First-principles data

Q: What does rev-vdW-DF2 give for SiH<sub>2</sub>I<sub>2</sub>* on Si-terminated tetragonal MoSi<sub>2</sub>(112) with Br* preadsorbed at 6.5 nm⁻² (in-plane cell area 1.24 nm²) (remark: the surface itself rearranges; the layer has a lower arrangement that the search missed)?
A: The I-Si bond length within the adsorbate is 2.46 Å and the longest Si-H bond length within the adsorbate is 1.49 Å.